Computed values

F diffusion along the bcc W Σ5[001](210) STGB / DFT-PBEsol (remark: the same calculation in r2SCAN missed its lab check) / energy of the segregated solute minus that at its most stable site in bulk W: -3.17 eV